Simulation summary

Task: estimate the DFT (PBEsol) result for tetragonal Hf₅Ru₄Co in P4/mmm.
Answer: compression modulus 206 GPa

Task: estimate the DFT (PBEsol) result for the (001) surface plane of monoclinic Rh₄Co in C2/m (d_slab = 11.2 Å).
Answer: vacuum work function 5.05 eV

Q: What does r2SCAN meta-GGA give for neutral germanium on the silicon site (site 1 of 4) in monoclinic SnGeSi₄N₈ in Pm (28-atom host supercell, chemical potentials taken from the elemental phases)?
A: The energy of formation is 2.34 eV.

Q: What does DFT (PBEsol) give for KInP in C2/m?
A: The calculated largest gap near EF is 0.662 eV and the calculated gap between the highest occupied and lowest unoccupied levels is 0.662 eV.